Calculated properties

Formula, Symmetry, System, Method, Electron work function [eV]
CeRh₂Ge₂, I4/mmm, "(100) face, film thickness 6.2 Å", LDA+SOC, 4.2
Zr₄NS, -, "(110) surface slab, thickness ≈ 8 Å, indexed as {100} in the underlying tetragonal cell, Se substituted for the outermost S", GGA-PBEsol, 3.1
Ir₈Pt, I4/mmm, "(100) face, film thickness 16.3 Å", HSE12s, 4.8
Ru₂NiAl₃, P4/mmm, "(110) face, film thickness 6.3 Å", r²SCAN, 4.8
RuCuAl₄, -, "(100) surface slab, ~12 Å thick, outermost Al replaced by In", GGA-PBEsol, 4.1
Mn₄FeAl₅, P4/mmm, "(101) face, film thickness 11.0 Å", r²SCAN, 3.9
V₃W₃Mo, P1̄, "(010) face, film thickness 12.6 Å", HSE, 4.0
Nb₂VC₂, C2/m, "(001) face, film thickness 11.0 Å", v2-sregTM, 3.4